First-principles data

When an O atom (bonded to 3 In and 1 Zn; 3.87 Å from the defect) at an O vacancy with one H 2.2 Å away (charge -1; as H on metal; the missing O was bonded to 1 In and 2 Ga; the metals nearest to the vacant site are Ga at 1.0 Å, Ga at 1.8 Å, In at 2.7 Å, In at 3.0 Å and Zn at 3.4 Å) in amorphous In-Ga-Zn oxide (In:Ga:Zn = 2:1:1) is calculated with LAK on r2SCAN geometries (remark: such values missed their lab check; a learned potential made the glass; metals trap two of the electrons, and in HSE06 such forms are almost never as stable as charge +1), the C_Q (e²qQ/h) of ¹⁷O is 2.94 MHz. When a C atom (in CH3; bonded to 3 H, and to Mg of the surface) of the adsorbed product of the step AlMe3 → AlMe2* + Me* on bare, unpassivated (100) MgO (at a coverage of 0.71/nm²) is calculated with PBEsol ΔSCF on r2SCAN+rVV10 geometries (remark: not checked against measurements; the product may have lower forms), the C 1s binding energy shift relative to C bonded to 3 H and Al in gas-phase trimethylaluminum is -3.48 eV. When Si on Ga's site with added H near the interface of Si3N4 on the polar faces of GaN (5.9 Å into the GaN from interface 1, the Ga face, (0001), of GaN against Si3N4) is calculated with HSE06 (remark: one site in one model; the passivant doesn't stay bonded at the defect), the integrated spin density in charge state +2 is 0.00 μ_B. When a Zn atom (with a share of the trapped electrons; neighbours O at 1.98, 2.04 and 2.18 Å; nearest metal Ga at 2.61 Å; 1.67 Å from the defect) at an O vacancy (charge 0; the missing O was bonded to 1 Ga and 3 Zn; nearest metals Ga at 1.6 Å, Zn at 1.7 Å, Zn at 1.8 Å, Zn at 2.7 Å and Zn at 3.0 Å) in a-In–Ga–Zn–O with cation ratio In:Ga:Zn = 1:3:6 is calculated with r2SCAN (remark: such values missed their lab check; a learned potential made the glass), the nuclear quadrupole coupling constant C_Q of ⁶⁷Zn is 17.2 MHz and the asymmetry parameter of the nuclear quadrupole interaction is 0.76. We ran r2SCAN on an O-site vacancy paired with a F atom occupying an O lattice site ($\mathrm{V_{O}}$–$\mathrm{F_{O}}$) in baddeleyite (O$_{2}$Zr) (minimum-energy geometry along the jump path) (remark: a rival form or path lies close; not checked against measurements) and found that its minimum principal component of the elastic dipole tensor, charge state +1, Fermi level at the valence band maximum (positive for expansion) is -3.8 eV, its median eigenvalue of P$_{ij}$ for q = +1 and E$_{F}$ = E$_{v}$ (positive = lattice expansion) is -1.0 eV and its highest elastic dipole principal value for the defect with charge +1, Fermi level at the top of the valence band (expansion positive) is 1.9 eV. When a ferroelectric Pca2_1 HfO$_{2}$(111) film sandwiched between Ru(0001) electrodes under short-circuit conditions (6 cation planes thick, hcp Ru strained to fit the film, abrupt single-domain model, polarization counted from cubic fluorite, with 1/2 O added and 1/2 H added for each outermost cation at its top interface, polarized away from the top interface) is calculated with r2SCAN+rVV10 (remark: not checked against measurements; includes any change in the interface's reconstruction), the energy of OH addition to the stoichiometric interface with respect to O$_{2}$ and H$_{2}$ at 0 K, uncorrected is -2.89 eV per OH added. When an O atom (bonded to 2 In and 2 Ga; 2.91 Å from the defect) at an O vacancy holding two H (charge +2; as one H on metal and a hydroxyl; the missing O was bonded to 4 In; nearest metals In at 2.1 Å, In at 2.2 Å, In at 2.5 Å, In at 2.6 Å and Ga at 3.6 Å) in amorphous In-Ga oxide (In:Ga = 2:1) is calculated with r2SCAN (remark: not checked against measurements; a learned potential made the glass; without the cell's charged background, about 0.2 eV higher per unit of positive charge; with the core hole its sign may differ), the initial-state O 1s core-level binding energy shift relative to the O average in the defect-free film is 0.46 eV and the defect-induced initial-state shift in the O 1s binding energy of the same atom is 0.06 eV. When the gas-phase ligand exchange Ti(CH3)2Cp2 + BH3 → TiH(CH3)Cp2 + BH2CH3 is calculated with ωB97X-D3(BJ), the distance between the Ti and C atoms of the reacting bond in the first reactant is 2.14 Å, the MBO(Ti–C) for the reacting bond in the first reactant is 1.11, the Hirshfeld stockholder charge of the first reactant's titanium atom is 0.34 e, the r(B-H) for the reacting bond of reactant 2 is 1.20 Å, the Mayer bond index for the B-H bond that reacts in the second reactant is 0.98 and the Hirshfeld charge on B in the second reactant is 0.18 e. When a C atom (bonded to 2 H, C and Si) of intact adsorbed Si(nPr)(OMe)3 on bare, unpassivated (100) TiN (at a coverage of 0.56/nm²) is calculated with r2SCAN ΔSCF on r2SCAN+rVV10 geometries (remark: not checked against measurements; the hole is probably overscreened in this small cell), the core-level C 1s binding-energy shift (relative to C bonded to 2 H, C and Si in gaseous Si(nPr)(OMe)3, after adding the adsorbate-free surface's work function) is -1.64 eV and the final-state (screening) part of the C 1s shift (relative to C bonded to 2 H, C and Si in gaseous Si(nPr)(OMe)3, after adding the adsorbate-free surface's work function) is -1.70 eV. We ran RPBE//rev-vdW-DF2 on *Ta(CH$_{3}$)$_{3}$Cl$_{2}$ decomposition to *Ta(CH$_{3}$)$_{2}$Cl$_{2}$ + *CH$_{3}$ over the Si-terminated (10$\bar{1}$2) facet of TaSi$_{2}$ already covered by 6.5 I adatoms per nm² (slab cell with a surface area of 1.53 nm²) (remark: the surface itself rearranges; an adsorbed state may be short-lived; the layer rearranges into a higher form than its reference, and a lower one may exist; the search may have missed a lower arrangement of the layer; only an estimate, as no saddle converged; the reactant is unbound in this method, so this means little) and found that its reaction barrier measured from the adsorbed reactant is 2.80 eV. When fluorine interstitial at the Ga-core 30-degree Shockley partial in GaSb (F$\bar{4}$3m, #216) (Burgers vector 1/6⟨112⟩, line along ⟨110⟩, glide plane (111), core structure: glide set, with its core atoms paired along the line, one defect per 17.3 Å of line) is calculated with r2SCAN (remark: this method missed its lab check in Si; includes the potential of a charged line, which depends on the cell), the binding energy to the dislocation (positive = attractive) at a Fermi level 0.09 eV above the VBM is 1.52 eV and the binding energy to the dislocation (positive = attractive) at a Fermi level 0.36 eV above the VBM is 0.98 eV. When vacancy-assisted Sb migration in CZr (Fm$\bar{3}$m, #225) (substitutional on the Zr site, paired with V_Zr) is calculated with RPBE on r2SCAN geometries (remark: not checked against measurements), the vacancy–solute binding energy, positive for attraction is 2.70 eV.